Computed values

At the r2SCAN level, Pb2SSe (R-3m) shows an energy per atom referenced to the Pmn21 structure of -6.51 meV/atom.